We ran r²SCAN+rVV10 shifted to the HSE06 gap on C7H3O2N2Cl in P-1 and found that its onset of direct absorption at 1 per μm is 3.78 eV, its theoretical onset above band gap is 0.05 eV, its onset of direct absorption at 10 per μm is 4.24 eV, its direct absorption at 589 nm is 0.00 per μm and its efficiency of an ideal solar cell 0.5 μm thick by direct absorption is 0.3 %.